Relaxed structures from a DFT study of these cases:
- a Si vacancy near the interface of nitrided SiO2 on 4H-SiC(11-20)
- a Si vacancy with added 4 H near the interface of nitrided SiO2 on 4H-SiC(11-20)

They can include metastable forms and reference structures, such as a clean host or a free molecule. Learned potentials proposed many of the starting structures, and made any amorphous part.

A periodic cell (C68H8N12O60Si106, charge +4), relaxed in r2SCAN:
254
Lattice="10.6618 0 0 0 10.0772 0 0.2082 1.0451 27.3764" pbc="T T T"
C 2.733 2.13 0.55
Si 2.639 0.172 0.579
Si 0.959 2.882 0.615
Si 8.021 0.397 0.714
Si 9.959 5.388 0.665
Si 6.199 7.819 0.69
C 6.307 9.69 0.694
Si 6.281 2.854 0.766
N 0.882 4.643 0.844
Si 4.595 5.286 0.757
Si 0.937 7.844 0.753
N 1.011 9.606 0.845
N 7.864 2.148 0.902
N 6.219 4.606 0.89
N 4.628 7.037 0.901
N 10.014 7.137 0.894
C 0.051 2.13 2.125
C 8.941 4.669 2.116
C 7.207 7.174 2.144
C 3.623 9.66 2.122
Si 0.079 0.242 2.152
Si 5.379 0.266 2.183
C 5.356 2.148 2.239
Si 3.591 2.746 2.181
Si 8.922 2.779 2.156
C 3.589 4.642 2.21
Si 1.827 5.275 2.182
Si 7.173 5.288 2.178
C 1.878 7.156 2.212
Si 3.648 7.755 2.189
Si 8.982 7.801 2.162
C 8.967 9.701 2.155
Si 2.723 0.221 3.689
Si 8.073 0.251 3.716
C 2.702 2.12 3.722
C 8.07 2.151 3.745
Si 0.927 2.754 3.699
Si 6.279 2.769 3.743
C 0.941 4.646 3.741
Si 4.501 5.276 3.739
Si 9.828 5.284 3.702
C 9.834 7.184 3.744
Si 0.96 7.796 3.732
Si 6.301 7.8 3.71
C 0.943 9.688 3.736
C 6.291 9.692 3.728
C 6.29 4.662 3.753
C 4.521 7.176 3.762
Si 0.062 0.243 5.259
Si 5.395 0.243 5.252
C 0.057 2.135 5.273
C 5.387 2.136 5.288
Si 3.607 2.754 5.252
Si 8.947 2.764 5.265
C 3.61 4.643 5.287
C 8.945 4.652 5.269
Si 1.833 5.275 5.259
Si 7.171 5.285 5.265
C 1.846 7.172 5.284
C 7.179 7.179 5.274
Si 3.621 7.8 5.267
Si 8.953 7.802 5.261
C 3.617 9.688 5.266
C 8.948 9.689 5.28
C 2.723 2.137 6.825
C 8.052 2.136 6.828
Si 0.947 2.76 6.791
Si 6.277 2.762 6.8
C 0.949 4.647 6.821
C 6.28 4.65 6.826
Si 4.505 5.28 6.8
Si 9.839 5.28 6.787
C 4.509 7.177 6.831
C 9.843 7.173 6.819
Si 0.955 7.799 6.793
Si 6.283 7.802 6.786
C 0.949 9.687 6.83
C 6.278 9.688 6.822
Si 2.722 10.323 6.789
Si 8.054 10.322 6.796
Si 3.611 2.769 8.342
Si 8.944 2.756 8.337
Si 1.841 5.278 8.328
Si 7.176 5.283 8.328
C 7.173 7.177 8.346
Si 3.621 7.807 8.337
Si 8.95 7.793 8.322
Si 5.384 10.32 8.331
Si 10.712 10.32 8.341
C 5.386 2.137 8.367
C 10.717 2.133 8.361
C 8.946 4.642 8.356
C 3.619 4.656 8.368
C 1.851 7.174 8.355
C 3.606 9.696 8.374
C 8.94 9.681 8.37
C 8.042 2.121 9.913
C 2.714 2.159 9.929
Si 0.931 2.756 9.879
Si 6.275 2.773 9.865
C 0.955 4.641 9.896
C 6.287 4.665 9.906
Si 4.513 5.29 9.873
Si 9.843 5.261 9.863
C 4.534 7.188 9.93
C 9.847 7.157 9.882
Si 0.953 7.795 9.851
Si 6.312 7.781 9.867
C 0.928 9.684 9.928
C 6.277 9.669 9.926
Si 2.694 10.347 9.875
Si 8.045 10.312 9.877
N 7.272 7.107 11.267
C 5.388 2.169 11.438
Si 8.916 2.72 11.431
C 8.934 4.618 11.444
Si 1.856 5.269 11.394
Si 7.191 5.313 11.389
C 1.847 7.178 11.408
Si 8.944 7.744 11.373
Si 3.592 7.861 11.377
Si 5.332 10.352 11.367
C 10.697 2.111 11.451
Si 3.598 2.796 11.451
C 3.66 4.702 11.463
C 8.907 9.628 11.471
C 3.566 9.736 11.461
Si 10.696 10.295 11.455
Si 9.879 5.212 12.925
C 9.858 7.109 12.923
Si 0.969 7.768 12.927
Si 0.892 2.703 12.995
Si 6.269 2.82 12.951
C 0.965 4.605 12.957
C 6.349 4.758 13.034
Si 4.564 5.37 12.978
C 4.612 7.363 12.998
C 6.149 9.575 12.998
Si 7.989 10.212 12.96
Si 2.673 10.363 12.998
C 7.985 2.053 13.056
C 2.676 2.167 13.081
C 5.873 8.11 13.103
C 0.928 9.647 13.089
H 6.69 7.544 13.53
N 2.007 7.099 14.208
N 10.576 1.943 14.331
N 5.232 2.198 14.256
N 3.559 4.721 14.33
Si 5.236 10.54 14.336
Si 1.894 5.349 14.366
Si 3.507 7.881 14.423
N 8.939 9.445 14.438
Si 9.01 2.698 14.514
Si 3.644 2.946 14.494
Si 7.413 5.383 14.501
Si 8.941 7.494 14.463
C 9.097 4.57 14.568
C 3.611 9.714 14.584
Si 10.678 10.296 14.586
H 8.476 9.695 15.318
H 3.062 10.098 15.452
H 6.891 1.264 15.622
O 6.432 10.464 15.638
O 1.035 5.081 15.731
H 8.392 2.183 15.789
O 6.536 5.074 15.832
H 3.982 6.102 15.814
O 9.817 7.006 15.76
O 4.128 7.097 15.869
O 3.213 2.609 16.038
Si 10.097 5.381 15.972
O 0.436 9.872 16.098
O 4.232 4.759 17.108
Si 5.844 5.054 17.282
O 5.054 9.061 17.259
Si 6.328 10.019 17.304
O 9.599 4.959 17.428
Si 3.338 3.42 17.471
Si 4.614 7.532 17.498
O 7.719 9.338 17.596
O 5.87 6.593 17.806
Si 0.551 10.015 17.757
O 6.231 1.373 17.916
O 0.436 1.504 18.068
O 1.891 3.657 18.09
O 6.488 3.955 18.233
O 1.974 9.46 18.279
O 3.351 7.325 18.414
O 10.052 9.197 18.534
O 4.209 2.675 18.61
Si 5.801 2.621 18.861
Si 0.963 2.691 19.042
Si 9.895 5.021 19.04
Si 8.526 9.3 19.06
O 0.441 6.069 19.313
Si 2.74 8.522 19.375
O 10.333 3.537 19.493
O 7.871 8.03 19.78
O 8.602 5.519 19.869
O 8.238 10.641 19.903
O 4.066 9.218 19.978
O 1.845 2.134 20.246
O 6.33 2.388 20.323
O 1.783 7.935 20.51
Si 0.654 6.801 20.765
Si 8.42 6.87 20.787
Si 7.233 1.218 21.032
O 9.889 7.44 21.196
O 6.175 10.13 21.421
Si 4.597 9.728 21.458
O 3.749 0.982 21.713
Si 2.366 1.804 21.745
O 1.03 5.713 21.884
O 7.446 6.618 22.019
O 8.112 1.944 22.154
O 1.192 0.943 22.446
O 4.321 8.539 22.496
O 2.7 3.127 22.605
O 9.712 4.107 22.639
O 7.031 4.206 22.918
Si 8.362 3.282 23.073
Si 0.203 5.147 23.178
Si 6.841 5.775 23.302
O 5.307 6.284 23.55
Si 4.948 7.861 23.839
O 10.194 6.364 23.964
O 6.396 8.53 24.028
Si 1.027 10.829 24.056
Si 2.355 3.374 24.179
O 1.261 4.545 24.217
O 10.137 10.719 24.409
O 1.919 9.576 24.503
O 8.611 2.797 24.595
O 7.707 5.971 24.656
O 1.658 2.051 24.788
O 8.888 8.259 25.026
O 7.565 10.528 24.993
O 3.64 3.72 25.07
Si 9.108 6.664 25.108
O 4.011 8.217 25.114
Si 8.908 1.324 25.193
Si 7.433 8.938 25.177
Si 2.854 9.166 25.756
Si 4.064 3.987 26.602
O 9.544 6.123 26.57
O 6.904 8.4 26.602
O 3.397 10.485 26.602
O 9.185 1.291 26.779
O 5.613 3.467 26.822
H 0.414 3.611 26.764
O 4.122 5.615 26.83
O 1.892 8.364 26.784
H 5.977 11.087 27.18
